First-principles data

At the r2SCAN+rVV10 level, the etch step *Zr + *NH2 + HCl(g) → *Zr-Cl + NH3(g) (HCl turning NH2 into NH3; once the site has reacted with 2 HCl) on ZrN(100) at zero adsorbate coverage (simulation cell with a 1.36 nm² cross-section parallel to the surface) (remark: not checked against measurements; other bonds change too) shows an E_rxn at the best site found, isolated reactants to isolated products of -1.12 eV.

According to r2SCAN on HSE06 geometries, a potassium atom occupying a zinc lattice site in wurtzite zinc oxide in P6_3mc, no. 186 (charge 0, spin 1/2, about Cs symmetry, nucleus: Zn with 4 O at 1.93 to 2.04 Å, 2.04 Å from the atom with the most spin, mean of 2 alike) has a ⁶⁷Zn quadrupolar coupling constant CQ of 19.0 MHz and a Voronoi atomic spin population ρ of 0.006 electrons.

According to rev-vdW-DF2, CH₃CNCH on the mixed cobalt/silicon-terminated CoSi₂ (110) surface has a shortest C-Si distance (adsorbate C, surface Si) of 1.88 Å, a shortest C-Co distance (adsorbate C, surface Co) of 2.06 Å, a shortest N-Co distance (adsorbate N, surface Co) of 2.09 Å, a C–H bond distance in the adsorbate of 1.10 Å, a C–N bond distance in the adsorbate of 1.36 Å and a length of the C–C bond in the adsorbed state of 1.50 Å.

According to DFT-r2SCAN, interstitial P in zinc-blende InP in F-43m (charge +3, atom: In with 4 P at 2.54 to 2.83 Å, 5.2 Å from the defect) has a ground-state partial charge on indium from Bader analysis of 0.81 e and an In Bader charge variation ΔQ with respect to the perfect lattice of -0.01 e.

According to r2SCAN + T-matrix and Boltzmann transport, interstitial Ni in zinc-blende AlP in F-43m (neutral) (remark: this method missed its lab check; rough, as an atom is too loosely held to be harmonic) has a lattice thermal conductivity (LTC) with 1 × 10^17 defects/cm^3 at T = 300 K of 105 W/(m·K), a phonon heat conductivity for 1 × 10¹⁸ defects per cubic centimetre at 300 K of 103 W/(m·K), a phononic thermal conductivity at 300 K with 1 × 10¹⁹ defects per cubic centimetre of 95.2 W/(m·K), a phonon thermal conductivity at 300 K and a defect density of 1 × 10²⁰ cm⁻³ of 63.2 W/(m·K) and a κ_lat(300 K) at a defect concentration of 1×10²¹ cm⁻³ of 22.6 W/(m·K).

According to r2SCAN+rVV10//rev-vdW-DF2, Si₂H₆ on Co/Si-terminated CoSi(100) with preadsorbed acac (2.6 nm⁻²) (1.56 nm² cell, acac: acetylacetonate) (remark: the same calculation in rev-vdW-DF2 missed its lab check on clean surfaces; the surface itself rearranges; the layer rearranges into a higher form than its reference, and a lower one may exist; it may split as it lands; an adsorbed state may be short-lived; the slab's lower magnetic state isn't used; the clean surface's cell may differ in width) has a change in E_ads with respect to the pristine surface (positive = less strongly bound) of 1.97 eV.

According to r2SCAN+rVV10//rev-vdW-DF2, Al(CH₃)₂F(ads) → Al(CH₃)₂(ads) + F(ads) on RuAl(110) with mixed Al/Ru termination (remark: the same calculation in rev-vdW-DF2 missed its lab check; the slab's lower magnetic state isn't used) has an ETS − EIS, with the adsorbed reactant as initial state of 0.82 eV and a saddle-point energy with respect to the gaseous reactant of -1.26 eV.

At the DFT-r2SCAN level, an O atom (bonded to 2 In and 2 Zn; 3.25 Å from the defect) at an O vacancy (charge +2; the missing O was bonded to 1 Ga and 2 Zn; nearest metals Zn at 2.1 Å, Ga at 2.1 Å, Zn at 2.9 Å, In at 2.9 Å and Ga at 3.1 Å) in InGaZnO₄ (amorphous, quench rate = 3 K/ps) (remark: not checked against measurements; a learned potential made the glass; includes a lasting rearrangement of the glass; without the cell's charged background, about 0.2 eV higher per unit of positive charge; with the core hole its sign may differ) shows an O 1s binding energy shift in the initial-state approximation, relative to the O mean in the pristine film of 0.33 eV and a change in the atom's initial-state O 1s binding energy on introducing the defect of 0.03 eV.

According to HSE06 on r2SCAN geometries, an O atom (bonded to 3 In; 3.39 Å from the defect) at interstitial H (charge -1; as H on metal; nearest metals In at 1.7 Å, In at 2.2 Å, In at 2.6 Å, In at 2.8 Å and In at 2.9 Å) in amorphous In2O3 (remark: such values missed their lab check; a learned potential made the glass; usually not the lowest form at this charge) has a C_Q(¹⁷O) of 6.89 MHz.

At the r2SCAN+rVV10 level, a surface Ir atom (bonded to 9 Ir, and to Cl and Nb of the adsorbate; 1.2 Å below the adsorbate-free surface's top heavy atom) beside reacted NbCl5 (split into Cl4Nb (on Ir and O) and Cl (on Ir)) on (2×2) phase of fcc-site O on Ir(111) at 1/4 ML coverage (adsorption density 0.98 nm⁻²) (remark: other products may be lower) shows a shortest Ir–Ir bond of 2.70 Å, a longest Ir-Ir bond distance of 2.77 Å, a surface–adsorbate Ir–Cl bond length of 2.42 Å and a surface–adsorbate Ir–Nb bond length of 3.18 Å.

According to PBEsol ΔSCF on r2SCAN+rVV10 geometries, a C atom (bonded to 2 H, N and C; C-N 1.46 Å, C-C 1.53 Å; one of 2 alike) of intact adsorbed Hf(NEt2)4 on bare Mo(110) (coverage 0.65 per nm²) (remark: its lab check passed, but had no case like this; the hole is probably overscreened in this small cell; a charge-transfer final state, so the main line may lie higher) has a C 1s core-level binding energy relative to EF (calibrated against one experimental peak) of 286.13 eV.

According to HISS, a germanium vacancy close to the Ge(001)/Al₂O₃ interface (0.6 Å into the Ge from interface 1, the upper (001) face of Ge against Al2O3, at a site bonded to 2 Ge + 2 O) (remark: one site in one model; shallow levels aren't counted; the defect moves or rebonds away from this site; includes a wider rearrangement of the stack; the carrier is trapped on other atoms nearby; its rebonding leaves an atom further out short of a bond) has a stable charge state q for EF = EV (Ge) of 0.00 e and a thermodynamically stable charge state for EF at the Ge CBM of -4 e.

At the transition-state theory on ωB97M-V//r2SCAN+rVV10 level, the reaction Ga(C2H5)3(g) + NH2* → NH(Ga(C2H5)2)* + C2H6(g) (exchange with a surface group; the two bonds swap partners) at a surface Al atom on otherwise clean (10-10)-oriented AlN surface (H on an adjacent N, 1.23 nm² surface cell) (remark: not checked against measurements; crowded by its periodic images) shows a log10 of the rate constant in s⁻¹ from the adsorbed state at 1100 °C of 6.3, a log10 of the rate constant in s⁻¹ from the adsorbed state at 1350 °C of 7.4 and a log10 of the rate constant in s⁻¹ from the adsorbed state at 1600 °C of 8.2.

According to rev-vdW-DF2, MeCp adsorbed on Rh(100) has a shortest C-Rh distance (adsorbate C, surface Rh) of 2.13 Å and a longest carbon-carbon bond length in the adsorbate of 1.51 Å.

At the DFT-r2SCAN level, Sc_Ti at the unstable stacking fault along the 1/3[-12-10] slip path on (10-10) in Ti (titanium) in P6₃/mmc (remark: this method probably overstates the magnetism) shows a magnetic moment of the scandium atom on the lattice site closest to the fault of 0.08 Bohr magnetons and a μ(Sc) far from the fault of 0.00 Bohr magnetons.

At the HSE06 on r2SCAN geometries level, a Ga atom (bonded to 5 O; 2.91 Å from the defect) at interstitial H (charge -1; as a hydroxyl; nearest metals Ga at 2.5 Å, In at 2.5 Å, In at 2.7 Å, In at 2.7 Å and In at 2.8 Å) in amorphous In-Ga mixed oxide with a molar In-to-Ga ratio of 1:1 (remark: such values missed their lab check; a learned potential made the glass; it may ionize in a larger cell; metals trap two of the electrons, and in HSE06 such forms are almost never as stable as charge +1; includes a lasting rearrangement of the glass) shows a ⁷¹Ga NMR quadrupolar coupling parameter C_Q of -16.5 MHz.

At the PBEsol ΔSCF on HSE06 geometries level, a Ge atom (bonded to 4 Si at 2.38 to 2.40 Å; 2.6 Å from the defect's centre; 7.7 Å into the Si0.5Ge0.5 from the other interface) at interstitial H (charge -1; 7.5 Å into the Si0.5Ge0.5 from the interface) in a stack of Si₀.₅Ge₀.₅ grown pseudomorphically on Si(001) (remark: atoms' shifts narrowly missed their lab check; one small model of the interface) shows a Ge 2p core-level shift (CLS) referenced to the same atom in the defect-free cell of -0.27 eV, an initial-state component of the Ge 2p CLS vs. the same atom in the defect-free cell of -0.27 eV and a final-state (screening) contribution to the Ge 2p binding energy shift relative to the same atom in the defect-free structure of 0.00 eV.

At the ωB97X-D3(BJ) level, the protonolysis reaction GeH₄(g) + CH₃C(O)OH(g) → GeH₃OC(CH₃)(O)(g) + H₂(g) shows a ΔS‡(298 K, 1 bar) relative to separated reactants on the singlet surface of -136.7 J/(mol K) and a zero-point energy correction to the activation enthalpy from separated reactants (singlet pathway) of -5.7 kJ mol⁻¹.

At the PBE0-D3(BJ)/SMD//B3LYP-D4 level, the transformation of Hf(OH)₃(OHfF₂(OH)) into HfF₃(OH) and Hf(OH)₄ by reaction with HF under aqueous conditions (in pure water, 1 M undissociated molecules, continuum solvation only) (remark: checked against only a few measurements; the continuum hydrates HF too weakly) shows a reaction Gibbs energy ΔrG at 25 °C of -39.4 kJ mol⁻¹.

According to r2SCAN with semicore states, an O atom (bonded to 2 In and 2 Zn at 2.01 to 2.19 Å) in amorphous multicomponent oxide with In, Ga and Zn cations in a mole ratio of 10:1:1 (defect-free quenched configuration #5) (remark: such values missed their lab check; a learned potential made the glass) has a C_Q(¹⁷O) of -3.28 MHz.

At the r2SCAN+rVV10 level, the ligand transfer F* + BBr3 → Br* + BFBr2, which hands Br to a top Si atom (originally bonded to 3 O and 1 F) on am-SiO₂ with 4.1 F per nm² of surface (simulation cell with a 1.45 nm² cross-section parallel to the surface) (remark: one patch of a glass that a learned potential made; the surface is metastable, as it has a lower form) shows a bond distance of the new Br–Si bond in the final state of 2.17 Å.

At the r2SCAN+rVV10 level, the Mo(110)/w-Al₀.₆₇Sc₀.₃₃N(0001)/Mo(110) capacitor in short circuit (8 cation planes thick, ordered alloy with zigzag chains of the rarer cation, bcc Mo strained to fit the film, abrupt single-domain model, with Al in place of all the outermost cations at its top interface, polarized away from the top interface, planes counted from the interface that the polarization points away from) (remark: not checked against measurements) shows a mean Bader charge per cation in cation plane 1 of 2.37 e, a mean Bader charge per cation in cation plane 2 of 2.23 e, a mean Bader charge per cation in cation plane 3 of 2.22 e, a mean Bader charge per cation in cation plane 4 of 2.22 e, a mean Bader charge per cation in cation plane 5 of 2.22 e and a mean Bader charge per cation in cation plane 6 of 2.22 e.

According to HISS, N replacing O, with added F, close to the interface of the a-SiO₂/a-InGaZnO₄ heterostructure, model no. 2 (1.5 angstroms inside the InGaZnO₄ (amorphous) from interface 1) (remark: one site in one model; includes a wider rearrangement of the stack; an unsure charge correction; its depth differs with its charge; not checked against measurements) has a dissociation energy for release of a free F atom, EF = E_VBM of a-InGaZnO₄ of 0.94 eV and an E_bind of F (isolated-atom reference, positive = stable against loss of the atom), EF at mid-gap of amorphous InGaZnO₄ of 2.72 eV.

At the r2SCAN ΔSCF on r2SCAN+rVV10 geometries level, a Zn atom (in HOZn; bonded to O, and to 2 O of the surface) of the adsorbed product of the step O-ZnEt* + H2O → O-Zn(OH)* + C2H6 (earlier: ZnEt2 binds at O-H and loses Et as C2H6) on hydroxylated rutile SnO₂(110) slab, 4.7 terminal OH and 4.7 μ-OH per nm² (adsorption density 0.78 nm⁻²) (remark: its lab check passed, but had no case like this; its calibration, in a metal, may not carry over; the product may have lower forms) shows a Zn 2p3/2 core ionization energy (relative to the vacuum level of the surface with no adsorbate, calibrated using one experimental peak) of 1027.47 eV.